Simulation summary

At the ωB97M-V/SMD//B3LYP-D4 with no outer waters and a literature proton hydration energy level, the aqueous half-reaction [Cu(C6H4NO2)(H2O)4]⁺ + e⁻ ⇌ [Cu(C6H4NO2)(H2O)] + 3 H2O (ligand, in any protonation state: picolinate) (remark: this method missed its lab check; the method's mean absolute error on like measurements is 0.49 V; a structure keeps a stray imaginary mode) shows a standard potential E° vs. SHE of 0.41 V. According to ωB97M-V/SMD//B3LYP-D4 with no outer waters and a literature proton hydration energy, the aqueous half-reaction [RuF3(H2O)3] + e⁻ ⇌ [RuF3(H2O)3]⁻ (remark: this method missed its lab check; the method's mean absolute error on like measurements is 0.49 V) has a standard potential E° vs. SHE of -0.60 V. According to LC-ωPBE-D3(BJ)/SMD//B3LYP-D4 with no outer waters and a literature proton hydration energy, the electrode reaction [Ge(OH)3(H2O)2]⁺ + 2 e⁻ = [Ge(OH)3]⁻ + 2 H2O in water (remark: the same calculation in ωB97M-V/SMD missed its lab check; the method's mean absolute error on like measurements is 0.44 V) has a standard potential E° vs. SHE of -0.34 V. According to ωB97M-V/SMD//B3LYP-D4 with 12 explicit outer waters, the aqueous half-reaction [Ce(HO2)(H2O)7]³⁺ + e⁻ ⇌ [Ce(HO2)(H2O)6]²⁺ + H2O (ligand, in any protonation state: peroxide) (remark: the method's mean absolute error on like measurements is 0.19 V) has a standard potential E° vs. SHE of 1.51 V. According to PBE0-D3(BJ)/SMD//B3LYP-D4 with 12 explicit outer waters, the aqueous half-reaction [Ir(NH3)3(H2O)3]⁴⁺ + e⁻ ⇌ [Ir(NH3)3(H2O)3]³⁺ (remark: the method's mean absolute error on like measurements is 0.19 V; a ligand is largely a radical, so the oxidation state is only formal) has a standard potential E° vs. SHE of 3.34 V. According to ωB97M-V/SMD//B3LYP-D4 with no outer waters and a literature proton hydration energy, the aqueous half-reaction [MoO(H2O)5]²⁺ + e⁻ ⇌ [Mo(OH)2(H2O)4]⁺ (remark: this method missed its lab check; the method's mean absolute error on like measurements is 0.49 V) has a standard potential E° vs. SHE of -0.10 V. According to ωB97M-V/C-PCM//B3LYP-D4 with no outer waters and a literature proton hydration energy, the aqueous half-reaction [Te(OH)6] + 2 e⁻ ⇌ [TeO2(OH)2]²⁻ + 2 H2O (remark: the same calculation in ωB97M-V/SMD missed its lab check) has a standard potential E° vs. SHE of 0.00 V. At the ωB97M-V/C-PCM//B3LYP-D4 with no outer waters level, the half-reaction [VO(OH)(H2O)4]⁺(aq) + H⁺(aq) + e⁻ → [V(OH)2(H2O)4]⁺(aq) (remark: the same calculation in ωB97M-V/SMD missed its lab check) shows a standard potential E° vs. SHE of 0.66 V. According to r²SCAN-D4/SMD//B3LYP-D4 with no outer waters, the 2H⁺/2e⁻ reduction of [SnCl2(OH)3(H2O)]⁻ to [SnCl2(OH)]⁻ and 3 H2O in water (remark: the same calculation in ωB97M-V/SMD missed its lab check; the method's mean absolute error on like measurements is 0.26 V) has a standard potential E° vs. SHE of 0.29 V. According to ωB97M-V/SMD//B3LYP-D4 with no outer waters and a literature proton hydration energy, the aqueous half-reaction [VOF2(HF)(H2O)2]⁺ + e⁻ ⇌ [VF3(OH)(H2O)2] (remark: this method missed its lab check; the method's mean absolute error on like measurements is 0.49 V) has a standard potential E° vs. SHE of 2.13 V. According to LC-ωPBE-D3(BJ)/SMD//B3LYP-D4 with no outer waters and a literature proton hydration energy, the aqueous half-reaction [Fe(CN)4(H2O)2]⁻ + e⁻ ⇌ [Fe(CN)4(H2O)2]²⁻ (ligand, in any protonation state: cyanide) (remark: the same calculation in ωB97M-V/SMD missed its lab check; the method's mean absolute error on like measurements is 0.44 V; a species may have a lower form) has a standard potential E° vs. SHE of 0.23 V. According to ωB97M-V/C-PCM//B3LYP-D4 with no outer waters and a literature proton hydration energy, the aqueous half-reaction [Cu(C4H4NO2)(H2O)4]⁺ + e⁻ ⇌ [Cu(C4H4NO2)(H2O)] + 3 H2O (ligand, in any protonation state: succinimidate) (remark: the same calculation in ωB97M-V/SMD missed its lab check) has a standard potential E° vs. SHE of 0.65 V. According to ωB97M-V/SMD//B3LYP-D4 with no outer waters and a literature proton hydration energy, the aqueous half-reaction [Cu(CH3O3S)(H2O)5]⁺ + e⁻ ⇌ [Cu(CH3O3S)(H2O)3] + 2 H2O (ligand, in any protonation state: methanesulfonate) (remark: this method missed its lab check; the method's mean absolute error on like measurements is 0.49 V) has a standard potential E° vs. SHE of 0.59 V. At the PBE0-D3(BJ)/SMD//B3LYP-D4 with 12 explicit outer waters level, the aqueous half-reaction [MoCl4(H2O)2] + e⁻ ⇌ [MoCl4(H2O)2]⁻ (remark: the method's mean absolute error on like measurements is 0.19 V) shows a standard potential E° vs. SHE of 0.66 V. According to PBE0-D3(BJ)/SMD//B3LYP-D4 with 12 explicit outer waters, the aqueous half-reaction [Fe(H2O)6]³⁺ + e⁻ ⇌ [Fe(H2O)6]²⁺ (remark: the method's mean absolute error on like measurements is 0.19 V) has a standard potential E° vs. SHE of 0.91 V. According to r²SCAN-D4/SMD//B3LYP-D4 with no outer waters, the aqueous half-reaction [MoOF5]²⁻ + H⁺ + e⁻ ⇌ [MoF5(OH)]²⁻ (remark: the same calculation in ωB97M-V/SMD missed its lab check; the method's mean absolute error on like measurements is 0.26 V) has a standard potential E° vs. SHE of -0.61 V.